| formula | symmetry | method | result |
|---|---|---|---|
| Cs2MnCl5 | Pnma | r²SCAN+U | ρ_calc 3.38 g cm⁻³; decomposition energy (negative if stable) 20 meV atom⁻¹ |
| Zr2NiP | P21/m | r2SCAN | net magnetization 0.00 μB per atom |